{"formula": "Ba4SrHf5O15", "sg": "R-3m", "xc": "G0W0 from r2SCAN", "G0W0 Fermi surface complexity factor for holes": 4.3, "m_h* (G0W0, lightest direction) [m₀]": 1.93, "maximum directional hole effective mass (G₀W₀) [m₀]": 1.97, "assured p-type complexity factor calculated with G0W0": 3.2, "assured G0W0 hole DOS effective mass [m₀]": 3.87}
{"formula": "Cd4 Te5 Zn1", "sg": "R3m", "xc": "G0W0 from r2SCAN", "G0W0 Fermi surface complexity factor for holes": 1.0, "m_h* (G0W0, lightest direction) [m₀]": 0.39, "maximum directional hole effective mass (G₀W₀) [m₀]": 1.33, "assured p-type complexity factor calculated with G0W0": 1.0, "assured G0W0 hole DOS effective mass [m₀]": 0.51}
{"formula": "BaMgO2", "sg": "P3121", "xc": "G0W0 from r2SCAN", "G0W0 Fermi surface complexity factor for holes": 1.9, "m_h* (G0W0, lightest direction) [m₀]": 4.77, "maximum directional hole effective mass (G₀W₀) [m₀]": 10.49, "assured p-type complexity factor calculated with G0W0": 1.9, "assured G0W0 hole DOS effective mass [m₀]": 8.77}
{"formula": "BaTeS3", "sg": "Pnma", "xc": "G0W0 from r2SCAN", "G0W0 Fermi surface complexity factor for holes": 3.1, "m_h* (G0W0, lightest direction) [m₀]": 0.79, "maximum directional hole effective mass (G₀W₀) [m₀]": 6.53, "assured p-type complexity factor calculated with G0W0": 3.1, "assured G0W0 hole DOS effective mass [m₀]": 2.72}
{"formula": "Bi1 Li1 Sr1", "sg": "Pnma", "xc": "G0W0 from r2SCAN", "G0W0 Fermi surface complexity factor for holes": 1.0, "m_h* (G0W0, lightest direction) [m₀]": 0.12, "maximum directional hole effective mass (G₀W₀) [m₀]": 0.44, "assured p-type complexity factor calculated with G0W0": 1.0, "assured G0W0 hole DOS effective mass [m₀]": 0.21}
{"formula": "O8 Sn1 Ti3", "sg": "P2", "xc": "G0W0 from r2SCAN", "G0W0 Fermi surface complexity factor for holes": 1.8, "m_h* (G0W0, lightest direction) [m₀]": 1.34, "maximum directional hole effective mass (G₀W₀) [m₀]": 5.84, "assured p-type complexity factor calculated with G0W0": 1.7, "assured G0W0 hole DOS effective mass [m₀]": 3.13}
{"formula": "Bi1 Ca3 I3", "sg": "Pm-3m", "xc": "G0W0 from r2SCAN", "G0W0 Fermi surface complexity factor for holes": 1.7, "m_h* (G0W0, lightest direction) [m₀]": 0.40, "maximum directional hole effective mass (G₀W₀) [m₀]": 0.40, "assured p-type complexity factor calculated with G0W0": 1.7, "assured G0W0 hole DOS effective mass [m₀]": 0.58}
{"formula": "YBO3 (yttrium borate)", "sg": "R-3c", "xc": "G0W0 from r2SCAN", "G0W0 Fermi surface complexity factor for holes": 4.8, "m_h* (G0W0, lightest direction) [m₀]": 1.88, "maximum directional hole effective mass (G₀W₀) [m₀]": 3.78, "assured p-type complexity factor calculated with G0W0": 4.8, "assured G0W0 hole DOS effective mass [m₀]": 5.63}